First-principles data

Crystal & Space group & System & Theory & E$_{vac}$ − E$_F$ [eV] \\
\hline
intermetallic YPd$_4$Cu$_6$Au$_2$ & Immm & (100) face & DFT (r2SCAN) & 4.40 \\
ZrPdSb & Pnma & (210) surface & DFT (r2SCAN) & 4.16 \\